{"formula": "tetragonal Hg2Cd2ZnTe5", "sg": "I-4m2, tetragonal", "case": "(001) surface plane, a half layer of Hg termination above Te and Cd, from the bulk band edges", "xc": "HSE06", "E_vac − E_VBM [eV]": 5.22}
{"formula": "LTO lanthanum cuprate", "case": "(001) surface plane, a half layer of O termination above O, from the bulk band edges", "xc": "HSE06", "E_vac − E_VBM [eV]": 5.58}